Calculated properties

At the RPBE//r2SCAN+rVV10 level, the reaction Ru(chd)(CO)3 → Ru(chd)(CO)2* + CO (neutral ligand's displacement; chd = 1,3-cyclohexadiene) on α-cristobalite SiO2(101) with 4.9 single silanols per nm² (1.63 nm² cell) (remark: not checked against measurements) shows an activation energy from the adsorbed state of 1.75 eV, a transition state energy with respect to the isolated reactants of 1.92 eV, a barrier for the back reaction of the adsorbed products of 0.17 eV and an overall reaction barrier, maximum energy rise from any state to a subsequent state, including product desorption of 1.92 eV.
According to rev-vdW-DF2//r2SCAN+rVV10, the reaction Ru(dmbd)(CO)3 → Ru(dmbd)(CO)2* + CO (Ru(dmbd)(CO)3 = tricarbonyl(2,3-dimethylbutadiene)ruthenium) on H-terminated Si(100)-(2×1), one H per surface dimer atom (cell footprint 1.18 nm²) (remark: r2SCAN+rVV10 missed its lab check on barriers) has an activation barrier from the adsorbed state of 1.64 eV and a TS energy relative to separated reactants of 1.13 eV.
At the r2SCAN+rVV10 level, the etch step (*N)2(*NH)Si(CH3) + H2O(g) → (*N)2Si(CH3)(OH)···*NH2 (H2O adding across the Si-N back bond (to *NH)) on β-Si3N4(0001) with 6.0 NH2 and 6.0 NH per nm² (1.50 nm² cell) (remark: this method missed its lab check on barriers) shows an activation energy from the adsorbed state of 2.15 eV, a barrier height relative to the separated reactants of 1.58 eV and an E_a (reverse) of 0.50 eV.
According to ωB97M-V//r2SCAN+rVV10, the reaction Mo(CO)5* + H2 → Mo(CO)4(H2)* + CO on amorphous TiO2 with 4.1 OH per nm², carrying the product of Mo(CO)6 → Mo(CO)5* + CO (1.46 nm² cell) (remark: not checked against measurements; one patch of a glass that a learned potential made; the ligand could probably leave far faster unaided) has an activation barrier from the adsorbed state of 0.97 eV and a TS energy relative to separated reactants of 0.89 eV.